DFT results

NiAg2Cu2Al5 [Cm], Sn substituting for Al (next to 4 Ag, 1 Cu and 1 Ni), 1 in 15 / r2SCAN / density of states within about 0.4 eV of the Fermi level: 0.236 states/eV per atom
Al4HfZrC5 [R3m] / TPSS / density of states within about 0.4 eV of the Fermi level: 0.156 states/eV per atom
Pt3Se4Te2 [P3m1], I substituting for Se (site 1 of 4), 1 in 16 / optB88-vdW / density of states within about 0.4 eV of the Fermi level: 0.331 states/eV per atom
Ta3NbC4 [P4/mmm], neutral C vacancy (next to 6 Ta), cell size N_atoms = 32 / PBE / density of states within about 0.4 eV of the Fermi level: 0.346 states/eV per atom
TiNbO4 [Imm2] / r2SCAN (remark: doubtful) / density of states within about 0.4 eV of the Fermi level: 0.512 states/eV per atom
TiPt3Si4 [Pm], Ga atom occupying a Si lattice site (site 2 of 4), 1/16 substitution / PBE / density of states within about 0.4 eV of the Fermi level: 0.503 states/eV per atom
Ti3CN2 [P-3m1] / r2SCAN / density of states within about 0.4 eV of the Fermi level: 0.362 states/eV per atom
Ta3Nb2C5 [R-3m] / BLYP / density of states within about 0.4 eV of the Fermi level: 0.345 states/eV per atom
Pt4Pd4Te15S [P3m1] / PBE / density of states within about 0.4 eV of the Fermi level: 0.464 states/eV per atom
NbSi2C3 [P3m1], B atom occupying a C lattice site (next to 1 Nb and 3 Si), 1/12 substitution / RPBE / density of states within about 0.4 eV of the Fermi level: 0.324 states/eV per atom
WMoAl10 [P312], neutral Al vacancy (site 4 of 5), cell size N_atoms = 36 / r2SCAN / density of states within about 0.4 eV of the Fermi level: 0.260 states/eV per atom
rock-salt ScAs [Fm-3m], neutral As self-interstitial, cell size N_atoms = 32 / LDA / density of states within about 0.4 eV of the Fermi level: 0.299 states/eV per atom